GeSb4Se4 [P-3m1] (on the lattice of GeSb4Te4) was studied in rev-vdW-DF2, where its avg. NN distance r_NN equals 2.923 Å and its Se-site bond distance averaged over the first neighbor shell equals 2.977 Å.

rock-salt zirconium nitride was studied in PBE, where its electronic DOS in a window of about ±0.2 eV centered on the Fermi energy equals 0.322 states/eV per atom and its average Fermi velocity equals 10.45 10⁵ m/s.

Li2TaNbO6 [C2] (+1.5% biaxial strain in the (001) plane, other dimensions held) was studied in HSE06@PBE, where its theoretical smallest valence-to-conduction band gap at the same k-point equals 5.814 eV.

Within PBEsol, WPO5 [P4/nmm] is found to have a calculated density of 6.096 g/cm^3, an avg. NN distance r_NN of 1.643 Å, a cell parameter a of 6.476 Å, a c lattice constant of 3.830 Å and a W-site bond distance averaged over the first neighbor shell of 1.906 Å.

Within PBE, NiCu2Zn [P4/mmm] (at 12 GPa) is found to have a volumetric change of -6.809 %.

SnCuO2 [P4mm] was studied in SCAN (remark: doubtful), where its density of states at the Fermi level equals 0.363 states/eV per atom and its average Fermi velocity equals 3.859 10⁵ m/s.

Within PBEsol, Bi2VAsO8 [I-4] is found to have a mean atomic volume of 12.6 Å³/atom.

Mg2AsCl [P3m1] (-2.4% biaxial strain in the (0001) plane) was studied in PBEsol, where its lowest optical phonon frequency at Γ (imaginary shown as negative) equals 76.04 cm⁻¹.